Simulation summary

At the PET-OMat-S (machine-learned potential) level, Ni₂AgGa [I4/mmm] shows a modulus of rigidity (Hill average) of 39.62 GPa, a Young's modulus E in the Hill approximation of 109.0 GPa, a single-crystal elastic constant C11 of 181.5 GPa, a single-crystal elastic constant C12 of 122.6 GPa, a single-crystal elastic constant C13 of 133.3 GPa and a single-crystal elastic constant C33 of 175.1 GPa.
At the HISS level, Heusler MnNi₂Al shows a magnetization M of 1.50 μ_B/atom.
According to PET-MAD-S 1.6+D3(BJ) (machine-learned potential), LuGaTe₃ [Cmc2₁] has a heat of formation of -0.96 eV per atom.
According to HISS+SOC, nickel(II) telluride [Cmcm] has a theoretical band gap of 0.00 eV.
According to revTPSS, PdCu₂ [P3̄m1] has a DOS within ~0.2 eV of E_F of 0.411 states/eV per atom and a Fermi velocity averaged over the Fermi surface of 7.184 10⁵ m/s.
According to HSE06, Zn6SeS5 [P31m] has a theoretical band gap of 3.23 eV.
According to RPA@r2SCAN, PdZn2 [Fm-3m] has a heat of formation of -0.26 eV per atom.
According to PET-MAD-S 1.6 (machine-learned potential), B1 titanium carbide (ε = +2% along [111], all other strain components zero) (remark: without LO-TO splitting) has a highest phonon wavenumber at q = 0 (without LO–TO splitting) of 451 cm-1.
According to PBEsol, CuInGe₂O₆ [R3] has a single-crystal elastic constant C33 of 232.8 GPa, a single-crystal elastic constant C44 of 74.90 GPa, an isotropic Poisson ratio (VRH) of 0.282, a polycrystalline longitudinal elastic wave velocity v_l of 6.452 km s⁻¹, a speed of sound (shear waves, polycrystal) of 3.556 km s⁻¹ and a Debye temperature from elastic constants of 544.2 K.
According to r2SCAN+SOC, BaYZn₄ [C2/m] has a DOS within ~0.4 eV of E_F of 0.659 states/eV per atom.
According to r2SCAN, Mg₅Se₂STe₂ [Cm] has a heat of formation of -1.32 eV per atom.
According to BEEF-vdW, MgSnO3 [P21/m] (-2.4% uniaxial strain along [010], other dimensions held) has a wavenumber of the lowest-lying optical phonon at the Brillouin zone centre (negative if imaginary) of 90.10 cm-1.